Crystal & Space group & Case & Theory & Remark & Result \\
\hline
monoclinic ZrO2 & P21/c & Hf on Zr's site next to Mg on Zr's site, charge 0 & r²SCAN & such values missed their lab check, which had only other elements & initial-state Zr 3d binding-energy shift from the perfect crystal (one atom 4.2 Å from the defect's centre) -0.21 eV; initial-state Zr 3d binding-energy shift from the perfect crystal (one atom 4.5 Å from the defect's centre) 0.06 eV; initial-state Zr 3d binding-energy shift from the perfect crystal (one atom 4.6 Å from the defect's centre) -0.08 eV \\
hafnium zirconate & Pc, No. 7 & H–La complex (H_i–La_Hf), polar orthorhombic phase, Hf and Zr in alternate (001) planes, charge -2 & r²SCAN & such values missed their lab check, which had only other elements & initial-state Zr 3d binding-energy shift from the perfect crystal (one atom 2.6 Å from the defect's centre) -0.51 eV \\